* NaPtIn₅ (P4/mmm, tetragonal): DFT-r2SCAN imaginary dielectric function ε2 (interband only) at 3 eV 10, imaginary dielectric function ε2 (interband only) at 5 eV 3.9
* ZrNiAuAl (P6̄m2, hexagonal): DFT-r2SCAN imaginary dielectric function ε2 (interband only) at 3 eV 18, imaginary dielectric function ε2 (interband only) at 5 eV 11
* ScCuAu (I4mm): DFT-r2SCAN imaginary dielectric function ε2 (interband only) at 3 eV 11, imaginary dielectric function ε2 (interband only) at 5 eV 9.3
* LaRh₂Cu₃ (P6/mmm, hexagonal): DFT-r2SCAN imaginary dielectric function ε2 (interband only) at 0.5 eV 87, imaginary dielectric function ε2 (interband only) at 0.75 eV 37, imaginary dielectric function ε2 (interband only) at 1 eV 44, imaginary dielectric function ε2 (interband only) at 1.25 eV 44, imaginary dielectric function ε2 (interband only) at 1.5 eV 38, imaginary dielectric function ε2 (interband only) at 2 eV 20
* Hf₂ZrAl (P4/mmm, tetragonal): DFT-r2SCAN imaginary dielectric function ε2 (interband only) at 3 eV 14, imaginary dielectric function ε2 (interband only) at 5 eV 7.3
* Y₃Mg₉Rh₂ (Immm, orthorhombic): DFT-r2SCAN imaginary dielectric function ε2 (interband only) at 3 eV 8.1, imaginary dielectric function ε2 (interband only) at 5 eV 5.4
* La₄As₃Se (I4/mmm, tetragonal): r2SCAN+rVV10 imaginary dielectric function ε2 (interband only) at 0.5 eV 2.2, imaginary dielectric function ε2 (interband only) at 0.75 eV 0.59, imaginary dielectric function ε2 (interband only) at 1 eV 0.27, imaginary dielectric function ε2 (interband only) at 1.25 eV 0.34, imaginary dielectric function ε2 (interband only) at 1.5 eV 1.5, imaginary dielectric function ε2 (interband only) at 2 eV 6.4
* Y3BiTe2 (Immm): r2SCAN+rVV10 imaginary dielectric function ε2 (interband only) at 3 eV 7.6, imaginary dielectric function ε2 (interband only) at 5 eV 10
* La3Au2Sb3 (P63/mmc): r2SCAN+rVV10 imaginary dielectric function ε2 (interband only) at 3 eV 14, imaginary dielectric function ε2 (interband only) at 5 eV 8.3
* NbSi (P2₁2₁2₁, orthorhombic): DFT-r2SCAN imaginary dielectric function ε2 (interband only) at 3 eV 15, imaginary dielectric function ε2 (interband only) at 5 eV 12
* Sr2GaGe (P21/m): DFT-r2SCAN imaginary dielectric function ε2 (interband only) at 0.5 eV 3.0, imaginary dielectric function ε2 (interband only) at 0.75 eV 6.7, imaginary dielectric function ε2 (interband only) at 1 eV 7.3, imaginary dielectric function ε2 (interband only) at 1.25 eV 12, imaginary dielectric function ε2 (interband only) at 1.5 eV 12, imaginary dielectric function ε2 (interband only) at 2 eV 17
* Y₃ScMg₁₂ (P4/mmm, tetragonal): DFT-r2SCAN imaginary dielectric function ε2 (interband only) at 3 eV 11, imaginary dielectric function ε2 (interband only) at 5 eV 4.6
* Ti₂CAs (R3m, rhombohedral): DFT-r2SCAN imaginary dielectric function ε2 (interband only) at 0.5 eV 30, imaginary dielectric function ε2 (interband only) at 0.75 eV 24, imaginary dielectric function ε2 (interband only) at 1 eV 21, imaginary dielectric function ε2 (interband only) at 1.25 eV 22, imaginary dielectric function ε2 (interband only) at 1.5 eV 24, imaginary dielectric function ε2 (interband only) at 2 eV 19
* ScPtGa4 (Cmcm): DFT-r2SCAN imaginary dielectric function ε2 (interband only) at 0.5 eV 58, imaginary dielectric function ε2 (interband only) at 0.75 eV 48, imaginary dielectric function ε2 (interband only) at 1 eV 40, imaginary dielectric function ε2 (interband only) at 1.25 eV 33, imaginary dielectric function ε2 (interband only) at 1.5 eV 32, imaginary dielectric function ε2 (interband only) at 2 eV 29
* LaPdSbH (P3m1, trigonal): DFT-r2SCAN imaginary dielectric function ε2 (interband only) at 0.5 eV 13, imaginary dielectric function ε2 (interband only) at 0.75 eV 20, imaginary dielectric function ε2 (interband only) at 1 eV 21, imaginary dielectric function ε2 (interband only) at 1.25 eV 19, imaginary dielectric function ε2 (interband only) at 1.5 eV 12, imaginary dielectric function ε2 (interband only) at 2 eV 7.0
* beta-LaYbS₃: DFT-r2SCAN imaginary dielectric function ε2 (interband only) at 0.5 eV 19, imaginary dielectric function ε2 (interband only) at 0.75 eV 7.1, imaginary dielectric function ε2 (interband only) at 1 eV 3.0, imaginary dielectric function ε2 (interband only) at 1.25 eV 2.0, imaginary dielectric function ε2 (interband only) at 1.5 eV 1.5, imaginary dielectric function ε2 (interband only) at 2 eV 0.89